Simulation summary

r2SCAN+rVV10 predicts that the (310) surface of In4PbBi3 (space group I4/mcm) has a surface energy of 0.50 J/m2.
HSE06, with r2SCAN's spin-orbit correction predicts that ordered Sb₂Se₁.₅S₁.₅ (space group P2₁/m, No. 11) has a calculated absorber energy bandgap (Eg) in the photodiode of 1.48 eV.
r2SCAN+rVV10 predicts that SO₃ (sulfuric anhydride) (space group P2₁/c, No. 14) has a lattice thermal conductivity along the a axis at 300 K from the Boltzmann transport equation with r2SCAN of 0.96 W/m-K, a κph(300 K) parallel to b from the Peierls–Boltzmann equation at the r²SCAN level of 5.22 W/m-K, a κL along c at 300 K (r2SCAN-BTE) of 0.93 W/m-K, a phonon mean free path at 50% cumulative lattice thermal conductivity at 300 K (BTE, r2SCAN) of 4.5 nm, a κL (avg., isotopically pure, 300 K, r2SCAN-BTE) of 2.39 W/m-K and a τ_4ph⁻¹/τ_tot⁻¹ for heat-carrying modes (r2SCAN-BTE, T = 300 K) of 27.7 %.
DFT (PBEsol) predicts that Y₃Se₂S₂ (space group C2/m, No. 12) has an electron-phonon resistivity at 300 K of 39.6 μΩ-cm.
Boltzmann equation in r2SCAN predicts that Cu2SiSe3 (space group Cc) has a ratio of maximum to minimum directional lattice thermal conductivity at 300 K from the Boltzmann transport equation with the r2SCAN functional of 1.25, a lowest principal lattice thermal conductivity at 300 K from the phonon Boltzmann equation with r2SCAN force constants of 3.07 W/m-K, a mean relative phonon linewidth at 300 K (BTE, r2SCAN) of 3.69 % and a directionally averaged lattice thermal conductivity κL at 300 K from the r2SCAN phonon BTE of 3.46 W/m-K.
r2SCAN+rVV10 gives LiSnAs (space group P63mc) a magnetic moment per atom of 0.00 μB/atom.
r2SCAN meta-GGA gives FeSi-type RuGe an atomic volume of 14.3 A^3/atom.
r2SCAN meta-GGA gives SrLaIr (space group Pnma, No. 62) a modulus of rigidity (G) of 14 GPa and an E-modulus of 39 GPa.
Boltzmann equation in the hybrid HSE06 gives LiSi2N3 (space group Cmc21) a κL,max/κL,min at 300 K (HSE06, BTE) of 1.37, a smallest eigenvalue of κ_lat (HSE06, phonon BTE, T = 300 K) of 50.15 W/m-K, a mean relative phonon linewidth at 300 K (HSE06) of 0.4 % and an average lattice thermal conductivity at 300 K from the Boltzmann transport equation (HSE06) of 61.63 W/m-K.
r2SCAN+rVV10 predicts that the (001) surface of KNd(CO₃)₂ (space group Pmn2₁, No. 31) (remark: may be polar) has a surface energy of 0.76 J/m2.
r2SCAN meta-GGA gives UGa₂ (space group P6/mmm, No. 191) a crystallographic density Dx of 9.82 g/cc, an energy of cohesion of 4.10 eV per atom and a DOS at the Fermi level of 0.637 per eV per atom. In experiments on it, the density is 10.3 g/cm³ (AlB2 type, 298 K, X-ray density, X-ray diffraction).
AMSET without the carriers' screening of phonons (r2SCAN's bands fitted to HSE06's, without spin-orbit coupling) predicts that BiGeTe₃ (space group P-31m, No. 162) (temperature: 600, bands: hse06, carriers: electrons, doping: 19) has a Seebeck coefficient calculated with AMSET at 600 K and an electron concentration of 10¹⁹ cm⁻³ of -261 μV K⁻¹, a peak n-type thermoelectric power factor S²σ at 600 K from AMSET of 14.1 μW/(cm K²), an AMSET power factor at 600 K and optimal electron doping along the most favourable axis of 14.2 μW/(cm K²), an AMSET n-type PF_best/PF_worst at 600 K and the optimal doping for the best axis of 1.0 and a peak n-type ZT at 600 K with an assumed lattice thermal conductivity of 0.59.
r2SCAN meta-GGA gives the (10-11) surface of Mg₃OsO₆ (space group R-3, No. 148) a surface energy of 1.20 J/m2.
r2SCAN, with independent particles gives K₃Pt₄Pb₄ (space group I-43m, No. 217) an extinction coefficient κ of the film at a wavelength of 248 nm of 1.58 and a Re(ñ) of the film at 248 nm of 1.41.
rev-vdW-DF2 predicts that N₂O (dinitrogen monoxide) (space group Pnma, No. 62) has a highest zone-centre vibrational wavenumber excluding the longitudinal-optical (LO) shift of 2312 cm^-1.
r2SCAN meta-GGA predicts that the (100) surface of Sc5HfC4 (space group C2/m) has a vacuum work function of 3.41 eV.
r2SCAN meta-GGA gives Zr4NbC5 (space group I4/mmm) a bulk modulus B of 245 GPa.
r2SCAN meta-GGA predicts that NbVO₅ (space group Cc, No. 9) has a modulus of rigidity (G) of 32 GPa and an E-modulus of 78 GPa.
HSE06 hybrid DFT gives TlP5 (space group Pmc21) a calculated bandgap of 1.73 eV.
r2SCAN meta-GGA predicts that VW₃ (space group Immm, No. 71) has a formation energy of -0.08 eV per atom.
PBE0 predicts that LiYMgWO₆ (space group P2₁, No. 4) has a calculated smallest valence-to-conduction band separation at the same k-point of 6.00 eV and a crystallographic density Dx of 5.97 g/cc.
r2SCAN meta-GGA predicts that Rh3Zn4 (space group R-3) has a crystallographic density Dx of 10.12 g/cc, a signed distance to the hull of all other phases (positive above) of -14 meV atom⁻¹, an energy of cohesion of 3.60 eV per atom and a DOS at the Fermi level of 0.37 per eV per atom.
r2SCAN meta-GGA predicts that alpha-anhydrous magnesium sulfate has a calculated smallest valence-to-conduction band separation at the same k-point of 6.67 eV.
r2SCAN meta-GGA predicts that Cu₃In₂GaSe₆ (space group C2, No. 5) has a crystallographic density Dx of 5.65 g/cc, a signed distance to the hull of all other phases (positive above) of 4 meV atom⁻¹ and an energy of cohesion of 3.44 eV per atom.